Calculated properties

gaseous Ga(NMe2), name: (dimethylamido)gallium / ωB97X-D3(BJ) / vibrational zero-point energy 2.216 eV